Simulation summary

compound & space group & method & remark & result \\
\hline
Cu$_{2}$BiAgF$_{8}$ & I422, tetragonal & r²SCAN and HSE06 & signs depend on the cell's orientation & piezoelectric stress coefficient (e14) -0.50 C/m² \\
(O2)SnF5 & C2 & r²SCAN+rVV10 and HSE06 & signs depend on the cell's orientation & piezoelectric stress coefficient (e14) -0.27 C/m²; piezoelectric stress coefficient (e16) 0.01 C/m²; piezoelectric stress coefficient (e21) 0.05 C/m²; piezoelectric stress coefficient (e22) 0.26 C/m²; piezoelectric stress coefficient (e23) 0.14 C/m²; piezoelectric stress coefficient (e25) -0.05 C/m² \\